First-principles data

Within r2SCAN meta-GGA, ZrVRu [Imma] is found to have a G of 62.5 GPa, a Young's modulus of 169 GPa, a transverse contraction ratio of 0.36, a mass density of 8.25 g cm⁻³, an incompressibility K of 195 GPa and a universal elastic anisotropy index of 0.48.
Pt$_9$Al$_2$Sb [P4/mmm] was studied in r2SCAN meta-GGA, where its G equals 74.4 GPa, its Young's modulus equals 202 GPa, its transverse contraction ratio equals 0.36, its mass density equals 17.4 g cm⁻³, its incompressibility K equals 233 GPa and its universal elastic anisotropy index equals 0.08.
Sr$_2$Sb$_2$O$_7$ [Imma] was studied in r2SCAN meta-GGA, where its G equals 88.9 GPa, its Young's modulus equals 222 GPa, its transverse contraction ratio equals 0.25, its mass density equals 5.87 g cm⁻³, its incompressibility K equals 149 GPa and its universal elastic anisotropy index equals 0.15.
Within r2SCAN meta-GGA, Y$_2$IrAl$_3$ [P6$_3$/mmc] is found to have a G of 77.7 GPa, a Young's modulus of 189 GPa, a transverse contraction ratio of 0.22, a mass density of 6.54 g cm⁻³, an incompressibility K of 111 GPa and a universal elastic anisotropy index of 0.11.